| crystal | space group | system | functional | remark | result | experiment |
|---|---|---|---|---|---|---|
| hexagonal gallium mononitride | P6cc, no. 184 | - | DFT-r2SCAN | - | D_calc 4.94 g cm⁻³; E_coh per atom 4.26 eV atom⁻¹ | GaN (P63mc): cohesive energy 203 kcal/mol (heat of atomisation at 298 K); GaN (hexagonal, P63mc): density 6.1 g/cm³ (293 K) |
| orthorhombic ZnAl2GeSb4 | P222_1, no. 17 | - | r2SCAN+rVV10 | - | elastic shear modulus 32 GPa; elastic modulus 81 GPa | - |
| tetragonal In4Se | I4/m, no. 87 | (101) surface | r2SCAN+rVV10 | perhaps lowered by a distortion | surface formation energy 0.42 J/m² | - |
| monoclinic TlPuO4 | P2_1/c, no. 14 | - | DFT-HSE06 | - | calculated lowest direct bandgap 2.72 eV; calculated E_g (with SOC) 2.08 eV | - |
| orthorhombic vanadium(II) oxide | Cmcm, no. 63 | - | DFT-HSE06 | without scattering by spins | BTE-calculated a-axis lattice thermal conductivity κ_L at T = 300 K at the HSE06 level 38.75 W m⁻¹ K⁻¹; κ_lat along the b axis at 300 K from the phonon Boltzmann equation in HSE06 31.50 W m⁻¹ K⁻¹; c-axis lattice thermal conductivity at 300 K from the Boltzmann transport equation with HSE06 30.57 W m⁻¹ K⁻¹; isotopically pure mean κ_L at 300 K (HSE06, BTE) 33.63 W m⁻¹ K⁻¹; BTE-calculated κ_latt in the direction of easiest heat flow at 300 K (DFT-HSE06) 38.75 W m⁻¹ K⁻¹ | - |
| orthorhombic NaIn2S3 | Immm, no. 71 | - | r2SCAN+rVV10 | - | plasma frequency along the a axis 4.69 eV; plasma frequency along the b axis 4.07 eV; ω_p (E ∥ c) 1.52 eV; free-carrier plasma frequency along the direction where it is highest 4.69 eV | - |
| tetragonal NaSr6In2O6 | I4/mmm, no. 139 | - | DFT-r2SCAN | - | ΔE_f -2.35 eV atom⁻¹ | - |
| trigonal Al2Si7C7N2 | P3m1, no. 156 | temperature: 300, grain: 20 | Boltzmann equation in r2SCAN | - | κ_l,avg (300 K, phonon BTE, r2SCAN) 254.76 W m⁻¹ K⁻¹; lattice contribution to the thermal conductivity along the least conducting axis at 300 K, calculated by solving the BTE with the r²SCAN functional 194.41 W m⁻¹ K⁻¹; max-to-min anisotropy ratio of the phonon thermal conductivity at 300 K from r²SCAN BTE calculations 1.47; average phonon linewidth-to-frequency ratio at 300 K from the Boltzmann transport equation with r2SCAN 0.15 %; isotropically averaged lattice contribution to the thermal conductivity for a crystallite size of 20 nm at 300 K (DFT, r2SCAN) 29.37 W m⁻¹ K⁻¹ | - |